Calculated properties

Formula & Symmetry & System & Functional & Remark & Highest phonon wavenumber at q = 0 (without LO–TO splitting) [1/cm] \\
\hline
Mg2Pb2SnS5 & R3m & -1.2% [0001] uniaxial strain & MACE-MPA-0 (machine-learned potential) & without LO-TO splitting & 291 \\
MoNi3 & P63/mmc & - & PBEsol & without LO-TO splitting & 275 \\